Calculated properties

DFT (r2SCAN) predicts that Mn2FeGe3 (space group Cmmm) has a mean Bader atomic volume of manganese of 11.1 Å^3, a mean Bader atomic volume of iron of 11.6 Å^3 and a mean Bader atomic volume of germanium of 18.5 Å^3. r2SCAN+U gives Fe19Si12O48 (space group P-1) a calculated bandgap energy of 0.97 eV. hybrid DFT (HSE06) predicts that SrYCuS3 (space group Cmcm) has a calculated bandgap energy of 2.26 eV. r2SCAN+rVV10 predicts that C14H17BrN2 (space group P2_1) has a splitting of the top two valence bands of 0.09 eV. DFT (r2SCAN) predicts that Sr4HgSn2 (space group R-3m) has a cell volume per atom of 37.0 Å³/atom. DFT (r2SCAN) gives Sc2AsTe (space group R3m) a 3d-projected local density of states at the Fermi level per eV per scandium atom of 1.01, a 4s-projected local density of states at the Fermi level per eV per arsenic atom of 0.003, a 4p-projected local density of states at the Fermi level per eV per arsenic atom of 0.042, a 5s-projected local density of states at the Fermi level per eV per tellurium atom of 0.003 and a 5p-projected local density of states at the Fermi level per eV per tellurium atom of 0.044. r2SCAN+rVV10 shifted to the HSE06 gap predicts that Pb2Bi2Te4S (space group P-3m1) has a long-wavelength index of refraction of 4.56, an electronic contribution to the dielectric constant of 20.8, a refractive index at a wavelength of 589 nm of 6.88, a birefringence in the long-wavelength limit of 0.139, a 589 nm birefringence of 0.497 and a photon energy at which the direct absorption coefficient reaches 1 μm⁻¹ of 1.34 eV. DFT (r2SCAN) gives NbV3C2P2 (space group P3m1) an abs. cross section per particle volume (small sphere in water, 400–700 nm) of 13 μm²/μm³ and an abs. cross section per particle volume (small sphere in water, 700–1350 nm) of 4.8 μm²/μm³. DFT (r2SCAN) gives Zn17Ga2 (space group R-3m) a spectral width of the hyperbolic regime of 0.00 eV and an avg. Im ε_inter for λ from 800 to 2500 nm of 104. r2SCAN + spin-orbit coupling gives K5AgO2Cl2 (space group Cmmm) a valence-band spin splitting of 0.00 meV, a valence-band linear Rashba/Dresselhaus spin-splitting coefficient of 0.00 eV Å, a conduction-electron spin splitting of 0.00 meV and a k-linear conduction-band spin-splitting coefficient of 0.00 eV Å. r2SCAN+U predicts that MnV3O8 (space group Cm) has a bulk modulus of 145 GPa. r2SCAN+rVV10 predicts that Rb2PuZrTe4 (space group P2/m) has a 6d-projected local density of states at the Fermi level per eV per plutonium atom of 0.20, a 5f-projected local density of states at the Fermi level per eV per plutonium atom of 2.12, a 4d-projected local density of states at the Fermi level per eV per zirconium atom of 1.07, a 5s-projected local density of states at the Fermi level per eV per tellurium atom of 0.004 and a 5p-projected local density of states at the Fermi level per eV per tellurium atom of 0.072.